Simulation summary

Task: estimate the r2SCAN+rVV10 result for YB2(11-20) [P6/mmm] on a BaTiO3(11-20) [R3m] substrate (remark: this method failed a lab check: work of separation).
Answer: W_sep 2.88 J m⁻²

Task: estimate the r2SCAN+rVV10 result for La2Hf2O7(110) [Fd-3m] on a Mo(110) [Im-3m] substrate (remark: an idealized interface; this method failed its lab check).
Answer: ion-clamped inverse interfacial capacitance Ci⁻¹ 2.1 m²/F and ΔEOT (frozen ions) 0.7 Å